We ran r2SCAN on LuAlO3 (Cmcm, orthorhombic) and found that its electron DOS effective mass is 0.40 mₑ, its effective conduction band density of states (300 K) is 6.3e+18 cm⁻³, its energy separation to the next conduction band is 1.36 eV, its effective mass of holes is 1.3 mₑ, its mdh* is 1.3 mₑ and its valence band effective density of states Nv at 300 K is 3.6e+19 cm⁻³.